Computed values

HISS run on Sr₂WCO₆ in P-1 finished: volume per atom = 11.8 Å³ per atom
PBEsol+DMFT run on ZnVN₂ in R-3m, keeping the MgVN₂ lattice finished: calculated bandgap energy = 0.00 eV
r2SCAN+rVV10 run on Sn3GeSe4 in Pm, -2.25% uniaxial strain along [010], other dimensions held finished: softest optical mode frequency at q = 0 (negative if unstable) = 34.21 cm-1
PBEsol run on ordered Cd₀.₃₇₅Hg₀.₂₅Zn₀.₃₇₅S in P3m1, under biaxial strain of -3% in the (0001) plane finished: softest optical mode frequency at q = 0 (negative if unstable) = 16.49 cm-1
PET-OMAD-S+D3(BJ) (machine-learned potential) run on Ag₂HfBr₂Cl₄ in C2/m finished: G_VRH = 8.56 GPa, VRH-averaged elastic modulus E = 22.88 GPa, maximum zone-centre vibrational frequency of the computational cell = 303.7 cm-1, formation energy referenced to the P-31m phases of Ag₂HfCl₆ and Ag₂HfBr₆ = -3.742 meV/atom, Poisson's ratio (Voigt–Reuss–Hill average) = 0.336
PET-OMAD-S+D3(BJ) (machine-learned potential) run on kesterite Cu₂ZnGeS₄, under biaxial strain of +3% in the (100) plane finished: softest optical mode frequency at q = 0 (negative if unstable) = 75.45 cm-1
LDA run on ordered In₀.₂₅Ga₀.₇₅P₀.₂₅Sb₀.₇₅ in Amm2, keeping the InGa₃PAs₃ lattice finished: electronic DOS in a window of about ±0.2 eV centered on the Fermi energy = 0.057 states/eV per atom
r2SCAN run on ordered Sn₀.₂₅Si₀.₂₅Ge₀.₅ in P3m1, at p = 4.5 GPa finished: change in cell volume = -5.786 %